Calculated properties

formula & symmetry & case & theory & result \\
\hline
Tl6Co5Mn & Cmmm & - & HSE06 & DOS within ~0.4 eV of EF 0.359 states/eV per atom; spin polarisation in the vicinity of the Fermi level -10.72 %; largest single-site spin moment (m_max) 4.612 μB \\
MoPt2SnS8 & P2/m & in the unit cell of SnPt2MoSe8 & LDA & DOS within ~0.4 eV of EF 0.361 states/eV per atom \\